Compound, Case, Method, Remark, Result
amorphous Ga2O3 (a-Ga2O3), "O atom (bonded to 3 Ga at 1.83 to 1.91 Å) (the 3rd highest in coupling of 5 such), no defects, quench #5", r²SCAN with semicore states, such values missed their lab check; a learned potential made the glass, C_Q(¹⁷O) 6.04 MHz
"gallium zinc oxide (amorphous, 1 Ga per 1 Zn)", "O atom (bonded to 1 Ga and 3 Zn; 2.94 Å from the defect) at interstitial H (charge -1; as a hydroxyl; nearest metals Ga at 2.5 Å, Ga at 2.6 Å, Zn at 2.6 Å, Zn at 2.9 Å and Zn at 3.4 Å)", LAK on r²SCAN geometries, such values missed their lab check; a learned potential made the glass; metals trap two of the electrons; includes a lasting rearrangement of the glass, C_Q(¹⁷O) 2.83 MHz
amorphous In-Zn oxide (In:Zn = 2:1), "O atom (bonded to 3 In and 1 Zn; 3.66 Å from the defect) at interstitial H (charge +1; as a hydroxyl; nearest metals In at 2.6 Å, In at 2.7 Å, In at 2.7 Å, Zn at 2.8 Å and In at 2.9 Å)", HSE06 on r²SCAN geometries, such values missed their lab check; a learned potential made the glass; includes a lasting rearrangement of the glass, C_Q(¹⁷O) 2.37 MHz
amorphous In-Ga-Zn oxide (In:Ga:Zn = 2:1:3), "O atom (bonded to 2 In and 2 Zn; 2.95 Å from the defect) at an O vacancy with two H 3.6 and 3.9 Å away (charge +2; as one H on metal and a hydroxyl; the missing O was bonded to 1 In and 3 Zn; the metals nearest to the vacant site are Zn at 1.7 Å, Zn at 2.2 Å, Zn at 2.2 Å, In at 2.5 Å and Zn at 3.0 Å)", DFT (r2SCAN), such values missed their lab check; a learned potential made the glass, C_Q(¹⁷O) 5.20 MHz; asymmetry η_Q of the quadrupole coupling tensor 0.26